Simulation summary

## α-arsenic triselenide, Ni interstitial (Ni_i)
HSE results
remark: further charges may be stable
zero-phonon energy for hole capture at a centre of charge 0: 1.37 eV
Franck–Condon shift for hole capture at charge 0: 0.66 eV
Eem (radiative h⁺ capture, initial charge 0): 0.71 eV
luminescence band width at room temperature for capture of a hole by the defect with charge 0: 0.44 eV

## (001) TaWB surface in Cmcm, TaWB-terminated, with TaWB beneath
r²SCAN results
isotropic surface stress f (tensile positive): 2.3 N/m

## ferroelectric orthorhombic hafnium oxide, vacancy on the Hf sublattice complexed with F replacing O (VHf–FO)
PBE0 results
remark: F_O–v_Hf can rearrange into a lower defect
(-/3-) defect level above the top of the valence band: 2.11 eV

## hafnium silicate in I41/amd, vacancy on the O sublattice complexed with La replacing Hf (VO–LaHf)
PBE0 results
(2+/+) defect level above the top of the valence band: 0.52 eV
(+/-) defect level above the top of the valence band: 4.08 eV
(-/2-) defect level above the top of the valence band: 7.01 eV
(2-/3-) defect level above the top of the valence band: 7.63 eV